DFT results

With r²SCAN, we obtain for a (0001)-oriented Nb<sub>3</sub>VS<sub>6</sub> surface (P6<sub>3</sub>22, #182) (remark: on (0001), N next to V, H to S) an E<sub>a</sub>(NH<sub>3</sub>* dissociation, r2SCAN) of 1.04 eV, an energy of dissociatively adsorbed NH<sub>3</sub> with adjacent fragments, using the r²SCAN functional of -0.85 eV and a TS energy for NH<sub>3</sub> bond scission calculated with the r2SCAN meta-GGA of -0.484 eV.
With r²SCAN, we obtain for the (010) surface of Er3Sb2Se (Immm) (remark: on (010), N next to Er, H to Er and Sb) an E<sub>a</sub>(NH<sub>3</sub>* dissociation, r2SCAN) of 1.63 eV, an activation barrier E<sub>a</sub> for dissociative adsorption of NH<sub>3</sub>(g) calculated with the r2SCAN functional of 0.54 eV and a TS energy for NH<sub>3</sub> bond scission calculated with the r2SCAN meta-GGA of 0.536 eV.
Calculations on a (130)-oriented Ta<sub>3</sub>SnC surface (Cmcm, #63) with r²SCAN (remark: on (130), next to Ta) yield an E<sub>a</sub>(NH<sub>3</sub>* dissociation, r2SCAN) of 0.98 eV and a TS energy for NH<sub>3</sub> bond scission calculated with the r2SCAN meta-GGA of -0.159 eV.
With r²SCAN, we obtain for a (010)-oriented Ca<sub>7</sub>Ge<sub>3</sub>O<sub>2</sub> surface (Cmmm, #65) (remark: on (010), N next to Ca, H to Ca and Ge) an E<sub>a</sub>(NH<sub>3</sub>* dissociation, r2SCAN) of 1.06 eV, an activation barrier E<sub>a</sub> for dissociative adsorption of NH<sub>3</sub>(g) calculated with the r2SCAN functional of 0.27 eV and a TS energy for NH<sub>3</sub> bond scission calculated with the r2SCAN meta-GGA of 0.269 eV.
Calculations on the (100) surface of Ti5Nb5Ge6 (Amm2) with r²SCAN (remark: on the first side of (100), next to Nb) yield an E<sub>a</sub>(NH<sub>3</sub>* dissociation, r2SCAN) of 0.55 eV and a TS energy for NH<sub>3</sub> bond scission calculated with the r2SCAN meta-GGA of -0.559 eV.
With r²SCAN, we obtain for the (01-1) surface of Mn6Ga29 (P-1) (remark: on the first side of (01−1), N next to Ga and Mn, H to Mn) an E<sub>a</sub>(NH<sub>3</sub>* dissociation, r2SCAN) of 1.14 eV, an activation barrier E<sub>a</sub> for dissociative adsorption of NH<sub>3</sub>(g) calculated with the r2SCAN functional of 0.24 eV, an energy of dissociatively adsorbed NH<sub>3</sub> with adjacent fragments, using the r²SCAN functional of -1.02 eV and a TS energy for NH<sub>3</sub> bond scission calculated with the r2SCAN meta-GGA of 0.236 eV.
Calculations on a (101)-oriented CeAsO surface (I4/mmm, #139) with r²SCAN (remark: on (101), N next to Ce, H to As and Ce) yield an E<sub>a</sub>(NH<sub>3</sub>* dissociation, r2SCAN) of 1.43 eV, an activation barrier E<sub>a</sub> for dissociative adsorption of NH<sub>3</sub>(g) calculated with the r2SCAN functional of 0.58 eV and a TS energy for NH<sub>3</sub> bond scission calculated with the r2SCAN meta-GGA of 0.577 eV.
With r²SCAN, we obtain for a (201)-oriented Y<sub>4</sub>GeTe<sub>3</sub> surface (Cmmm, #65) (remark: on (201), N next to Y, H to Ge and Y) an E<sub>a</sub>(NH<sub>3</sub>* dissociation, r2SCAN) of 1.12 eV, an activation barrier E<sub>a</sub> for dissociative adsorption of NH<sub>3</sub>(g) calculated with the r2SCAN functional of 0.09 eV and a TS energy for NH<sub>3</sub> bond scission calculated with the r2SCAN meta-GGA of 0.091 eV.
Calculations on a (010)-oriented Sr<sub>3</sub>Tl<sub>2</sub>Sn surface (Cmmm, #65) with r²SCAN (remark: on (010), N next to Sr, H to Sr and Tl) yield an E<sub>a</sub>(NH<sub>3</sub>* dissociation, r2SCAN) of 1.11 eV, an activation barrier E<sub>a</sub> for dissociative adsorption of NH<sub>3</sub>(g) calculated with the r2SCAN functional of 0.42 eV, an energy of dissociatively adsorbed NH<sub>3</sub> with adjacent fragments, using the r²SCAN functional of -0.71 eV and a TS energy for NH<sub>3</sub> bond scission calculated with the r2SCAN meta-GGA of 0.423 eV.
Calculations on the (10-10) surface of InMo3Te3 (P63/m) with r²SCAN (remark: on (10−10), N next to In, H to Te) yield an E<sub>a</sub>(NH<sub>3</sub>* dissociation, r2SCAN) of 2.28 eV, an activation barrier E<sub>a</sub> for dissociative adsorption of NH<sub>3</sub>(g) calculated with the r2SCAN functional of 1.90 eV and a TS energy for NH<sub>3</sub> bond scission calculated with the r2SCAN meta-GGA of 1.898 eV.
Calculations on a (001)-oriented LiSn<sub>3</sub>Te<sub>4</sub> surface (I4/mmm, #139) with r²SCAN (remark: on the LiSnTe2 side of (001), N next to Sn, H to Te) yield an E<sub>a</sub>(NH<sub>3</sub>* dissociation, r2SCAN) of 2.13 eV, an activation barrier E<sub>a</sub> for dissociative adsorption of NH<sub>3</sub>(g) calculated with the r2SCAN functional of 1.52 eV, an energy of dissociatively adsorbed NH<sub>3</sub> with adjacent fragments, using the r²SCAN functional of 1.43 eV and a TS energy for NH<sub>3</sub> bond scission calculated with the r2SCAN meta-GGA of 1.518 eV.
Calculations on a (100)-oriented rock-salt LaP surface with r²SCAN (remark: on (100), nearest to La and P) yield an E<sub>a</sub>(NH<sub>3</sub>* dissociation, r2SCAN) of 1.15 eV, an activation barrier E<sub>a</sub> for dissociative adsorption of NH<sub>3</sub>(g) calculated with the r2SCAN functional of 0.47 eV, an energy of dissociatively adsorbed NH<sub>3</sub> with adjacent fragments, using the r²SCAN functional of 0.40 eV and a TS energy for NH<sub>3</sub> bond scission calculated with the r2SCAN meta-GGA of 0.472 eV.
Calculations on a (131)-oriented ScIn<sub>2</sub> surface (Cmmm, #65) with r²SCAN (remark: on (131), next to Sc) yield an E<sub>a</sub>(NH<sub>3</sub>* dissociation, r2SCAN) of 1.10 eV, an activation barrier E<sub>a</sub> for dissociative adsorption of NH<sub>3</sub>(g) calculated with the r2SCAN functional of 0.04 eV and a TS energy for NH<sub>3</sub> bond scission calculated with the r2SCAN meta-GGA of 0.044 eV.
Calculations on a (31-2)-oriented Ti<sub>4</sub>TaC<sub>4</sub> surface (C2/m, #12) with r²SCAN (remark: on (31−2), next to Ti) yield an E<sub>a</sub>(NH<sub>3</sub>* dissociation, r2SCAN) of 0.75 eV, a TS energy for NH<sub>3</sub> bond scission calculated with the r2SCAN meta-GGA of -0.274 eV and an energy of dissociatively adsorbed NH<sub>3</sub> with adjacent fragments, using the r²SCAN functional of -1.94 eV.
With r²SCAN, we obtain for a (100)-oriented Co<sub>3</sub>InN surface (Pm-3m, #221) (remark: on the CoIn side of (100), N next to Co and In, H to Co) an E<sub>a</sub>(NH<sub>3</sub>* dissociation, r2SCAN) of 1.35 eV, an activation barrier E<sub>a</sub> for dissociative adsorption of NH<sub>3</sub>(g) calculated with the r2SCAN functional of 0.64 eV and a TS energy for NH<sub>3</sub> bond scission calculated with the r2SCAN meta-GGA of 0.637 eV.
Calculations on a (10-14)-oriented CeSiO surface (R-3m, #166) with r²SCAN (remark: on (10−14), N next to Ce, H to Ce and O) yield an E<sub>a</sub>(NH<sub>3</sub>* dissociation, r2SCAN) of 0.84 eV, an activation barrier E<sub>a</sub> for dissociative adsorption of NH<sub>3</sub>(g) calculated with the r2SCAN functional of 0.04 eV and a TS energy for NH<sub>3</sub> bond scission calculated with the r2SCAN meta-GGA of 0.036 eV.